{"compound": "InGaZnO4", "space_group": "P2/m", "system": "Al_Ga-H_i associate, Ga and Zn ordered in rows, charge +1, atom: Zn with 5 O at 1.93 to 2.25 Å, 2.2 Å from the defect", "method": "HSE06 ΔSCF on r2SCAN geometries", "remark": "such values missed their lab check, which had only other elements", "Zn 2p core-level shift (CLS) referenced to the ideal bulk crystal [eV]": 0.72}
{"compound": "amorphous oxide of In and Zn in the atomic ratio 1:3", "system": "metal with a share of the trapped electrons at an O vacancy holding one H (charge -1; with two electrons trapped on metals)", "method": "r2SCAN ΔSCF", "remark": "not checked against measurements; a learned potential made the glass; without the cell's charged background, about 0.2 eV higher per unit of positive charge; most sites may ionize in a larger cell; some sites include a lasting rearrangement of the glass; most sites are probably less stable than at charge +1", "Zn 2p core-level shift (CLS) averaged over the 4 sites with 2 O as bonded neighbours and referenced to the mean Zn binding energy in the defect-free film [eV]": 0.36, "Zn 2p core-level shift (CLS) averaged over the 6 sites with 3 O as bonded neighbours and referenced to the mean Zn binding energy in the defect-free film [eV]": -0.07}